DFT results

We ran DFT-PBEsol on tetragonal FePtCa$_2$N (P4/mmm) and found that its density of states within about 0.4 eV of the Fermi level is 0.711 states/eV per atom, its spin polarisation near the Fermi level is -41.15 % and its largest spin moment on one atom is 0.889 μB.